With PBEsol, we obtain for Au₂AgSn [Amm2] a lowest optical phonon frequency at Γ (imaginary shown as negative) of 44.26 cm⁻¹.
Calculations on SnGeO2 [P4/nmm] (+1.5% biaxial strain in the (001) plane) with vdW-DF-cx yield a lowest optical phonon frequency at Γ (imaginary shown as negative) of 44.99 cm⁻¹.
Calculations on a two-dimensional structure of CrCl₃ (under an in-plane biaxial strain of -1.5%) with SevenNet-l3i5 (machine-learned potential) yield a lowest optical phonon frequency at Γ (imaginary shown as negative) of 111.6 cm⁻¹.
With PET-OMat-S (machine-learned potential), we obtain for NbMo [Cmmm] ((100) in-plane biaxial strain of +3%, no out-of-plane cell relaxation) a lowest optical phonon frequency at Γ (imaginary shown as negative) of 166.0 cm⁻¹.